Simulation summary

DFT (PBEsol) gives SrCaBi3 (C2/c) an average volume per atom of 33 Å^3/atom.